Calculated properties

LDA predicts that Be-doped rock-salt ZnO (1 Be replacing Zn in 16 formula units) (sp. gr. R3m, zero applied stress, pseudo-cubic basis with c ≥ b ≥ a) (remark: not checked against measurements; includes local shifts around the defects) has a polar displacement parallel to a averaged over zinc sites of 0.036 Å, an average Zn polar off-centering along b of 0.036 Å, a mean Zn polar displacement along the c axis of 0.036 Å and an ionic contribution to the polarization based on formal charges of 17.4 μC/cm².